Simulation summary

| Compound | Space group | Theory | Cell volume per atom [Å^3/atom] |
|---|---|---|---|
| HfTaB4 | Pmmm, No. 47 | DFT (PBE) | 9.6 |
| LiBaAs | P-6m2, No. 187 | SevenNet-0 (machine-learned potential) | 28.0 |